gas-phase DI channel e⁻ + MoBr(CO)₃ → 2e⁻ + Mo(CO)₃⁺ + Br by B2GP-PLYP-D3(BJ)//ωB97X-D3(BJ) (remark: not checked against measurements) → thermochemical threshold Eth(0 K) 11.25 eV
gas-phase ion-pair formation e⁻ + CH3CO → CMe⁺ + O⁻ + e⁻, parent molecule: acetyl radical by r2SCAN-D4//ωB97X-D3(BJ) (remark: not checked against measurements) → thermochemical threshold Eth(0 K) 15.08 eV
the gas-phase dissociative electron attachment e⁻ + Ir(C5Me5)(C2H4) → Ir(C5Me5)⁻ + C2H4 by ωB97M-V//ωB97X-D3(BJ) (remark: not checked against measurements) → thermochemical threshold Eth(0 K) 2.07 eV
reaction CH₂FCHF₂(g) + e⁻ → CHF₂CHF⁻(g, weakly bound fragment complex) + H(g), parent molecule: 1,1,2-trifluoroethane by CCSD(T)//ωB97X-D3(BJ) (remark: not checked against measurements) → thermochemical threshold Eth(0 K) 2.39 eV
the gas-phase dissociative electron attachment e⁻ + phenol → C6H5O (SMILES Oc1[c]cccc1) + H⁻ by CCSD(T)//ωB97X-D3(BJ) (remark: not checked against measurements) → thermochemical threshold Eth(0 K) 4.10 eV
IrI₃ + I⁺ + 2e⁻ channel in the electron ionization of gas-phase IrI₄ by PBE0-D3(BJ)//ωB97X-D3(BJ) (remark: not checked against measurements; includes a large, rough spin-orbit shift; a ground state's spin is unsure) → thermochemical threshold Eth(0 K) 12.43 eV
the gas-phase dissociative ionization e⁻ + MnO2Cl → MnO2 + Cl⁺ + 2 e⁻ by PBE0-D3(BJ)//ωB97X-D3(BJ) (remark: not checked against measurements; a ground state's spin is unsure) → thermochemical threshold Eth(0 K) 16.13 eV
dissociative electron attachment to gas-phase InHF yielding F⁻ and InH by ωB97M-V//ωB97X-D3(BJ) (remark: not checked against measurements) → thermochemical threshold Eth(0 K) 0.25 eV
gas-phase ion-pair formation e⁻ + Ru(allyl)Cl(CO)2 → Ru(allyl)(CO)2⁺ + Cl⁻ + e⁻ by r2SCAN-D4//ωB97X-D3(BJ) (remark: not checked against measurements) → thermochemical threshold Eth(0 K) 6.96 eV
the gas-phase dissociative electron attachment e⁻ + BF2Cl → BF2 + Cl⁻ by ωB97M-V//ωB97X-D3(BJ) (remark: not checked against measurements) → thermochemical threshold Eth(0 K) 1.73 eV
gas-phase ion-pair formation e⁻ + TeH(OSiMe3) → TeH⁻ + OSiMe3⁺ (rearranged) + e⁻ by r2SCAN-D4//ωB97X-D3(BJ) (remark: not checked against measurements) → thermochemical threshold Eth(0 K) 6.60 eV
gas-phase dissociative electron attachment e⁻ + HfH(NMe2) → HfH⁻ + NMe2 by PBE0-D3(BJ)//ωB97X-D3(BJ) (remark: not checked against measurements; the spin-orbit correction may lower a closed shell slightly too much) → thermochemical threshold Eth(0 K) 3.62 eV
the gas-phase dissociative ionization e⁻ + Co(CO)2(NO)(NH3) → Co(CO)2(NO) + NH3⁺ + 2 e⁻ by r2SCAN-D4//ωB97X-D3(BJ) (remark: not checked against measurements) → thermochemical threshold Eth(0 K) 11.05 eV
fragmentation of a free MgH molecule into atomic magnesium and the H⁻ anion upon electron capture by CCSD(T)//ωB97X-D3(BJ) (remark: not checked against measurements) → thermochemical threshold Eth(0 K) 0.54 eV
dissociative electron capture by (CH₂SiH₃)₂ in the gas phase giving SiH₃CH₂CH₂ + SiH₃⁻, parent molecule: 1,4-disilabutane by ωB97M-V//ωB97X-D3(BJ) (remark: not checked against measurements) → thermochemical threshold Eth(0 K) 2.10 eV
the gas-phase dissociative ionization e⁻ + Rh(allyl)(CO) → Rh(CO) + allyl⁺ + 2 e⁻ by r2SCAN-D4//ωB97X-D3(BJ) (remark: not checked against measurements) → thermochemical threshold Eth(0 K) 11.22 eV
gas-phase DI channel e⁻ + CBrI₂ → 2e⁻ + CBrI⁺ + I by CCSD(T)//ωB97X-D3(BJ) (remark: not checked against measurements) → thermochemical threshold Eth(0 K) 10.20 eV
gas-phase DI channel e⁻ + CoFCl → 2e⁻ + CoCl⁺ + F by B2GP-PLYP-D3(BJ)//ωB97X-D3(BJ) (remark: not checked against measurements) → thermochemical threshold Eth(0 K) 13.74 eV
gas-phase ion-pair formation e⁻ + NbEtF4 → NbF4⁻ + C2H5⁺ + e⁻ by ωB97M-V//ωB97X-D3(BJ) (remark: not checked against measurements) → thermochemical threshold Eth(0 K) 8.50 eV
dissociative electron attachment to gas-phase CFClBrI yielding F⁻ and CClBrI by r2SCAN-D4//ωB97X-D3(BJ) (remark: not checked against measurements) → thermochemical threshold Eth(0 K) 0.98 eV
dissociative electron capture by ZrCl₃(NSi₂H₆) in the gas phase giving ZrCl₃ + NSi₂H₆⁻ by PBE0-D3(BJ)//ωB97X-D3(BJ) (remark: not checked against measurements) → thermochemical threshold Eth(0 K) 1.68 eV
the gas-phase dissociative ionization e⁻ + IrOI2 → IrOI + I⁺ + 2 e⁻ by PBE0-D3(BJ)//ωB97X-D3(BJ) (remark: not checked against measurements; includes a large, rough spin-orbit shift; a ground state's spin is unsure) → thermochemical threshold Eth(0 K) 12.81 eV
gas-phase ion-pair formation e⁻ + GeMeCl2 → GeCl2⁻ + CH3⁺ + e⁻ by ωB97M-V//ωB97X-D3(BJ) (remark: not checked against measurements) → thermochemical threshold Eth(0 K) 9.53 eV
gas-phase dissociative ionization e⁻ + GaMe(O2CH) → GaMe⁺ + O2CH + 2 e⁻ by CCSD(T)//ωB97X-D3(BJ) (remark: not checked against measurements) → thermochemical threshold Eth(0 K) 11.15 eV
gas-phase ion-pair formation e⁻ + MgCl(OMe) → MgCl⁻ + OCH3⁺ (rearranged) + e⁻ by ωB97M-V//ωB97X-D3(BJ) (remark: not checked against measurements) → thermochemical threshold Eth(0 K) 9.59 eV
gas-phase dissociative electron attachment e⁻ + ZrF4(thf) → ZrF3(thf)⁻ + F, thf: tetrahydrofuran by r2SCAN-D4//ωB97X-D3(BJ) (remark: not checked against measurements) → thermochemical threshold Eth(0 K) 6.48 eV
the gas-phase ion-pair formation e⁻ + NbCl5(AsH3) → NbCl5⁻ + AsH3⁺ + e⁻ by ωB97M-V//ωB97X-D3(BJ) (remark: not checked against measurements; far from the other functionals) → thermochemical threshold Eth(0 K) 6.71 eV
gas-phase DI channel e⁻ + AsI₃ → 2e⁻ + AsI₂⁺ + I by B2GP-PLYP-D3(BJ)//ωB97X-D3(BJ) (remark: not checked against measurements) → thermochemical threshold Eth(0 K) 9.86 eV
gas-phase dissociative electron attachment e⁻ + MnMe(CO) → Mn(CO) + CH3⁻ by CCSD(T)//ωB97X-D3(BJ) (remark: not checked against measurements; spin-contaminated; a structure keeps a stray imaginary mode; a ligand is only loosely held, with no true bond) → thermochemical threshold Eth(0 K) 1.80 eV
ion-pair production in the gas phase (e + Mg(OAc)₂ → Mg(OAc)⁺ + OAc⁻ + e) by r2SCAN-D4//ωB97X-D3(BJ) (remark: not checked against measurements) → thermochemical threshold Eth(0 K) 9.09 eV
the gas-phase dissociative ionization e⁻ + GeH(vinyl) → Ge(vinyl)⁺ + H + 2 e⁻ by r2SCAN-D4//ωB97X-D3(BJ) (remark: not checked against measurements) → thermochemical threshold Eth(0 K) 9.80 eV
gas-phase reaction e + GaH₃(C₂H₄) → GaH₃⁺ + C₂H₄ + 2e (dissociative ionization, cation as a weakly bound fragment complex) by PBE0-D3(BJ)//ωB97X-D3(BJ) (remark: not checked against measurements) → thermochemical threshold Eth(0 K) 10.48 eV